{"compound": "GaB3N2Sb2", "space_group": "Pmm2", "method": "rVV10", "density [g/cc]": 4.843, "average distance from each atom to its closest neighbor [Å]": 1.711, "a-axis length [Å]": 3.442, "cell length b [Å]": 6.282, "lattice parameter c [Å]": 5.925, "mean first-shell distance ⟨R⟩ for the Sb site [Å]": 2.214}
{"compound": "Sc2InGa2N5", "space_group": "R3m", "method": "r2SCAN", "conduction-band effective mass [mₑ]": 0.48}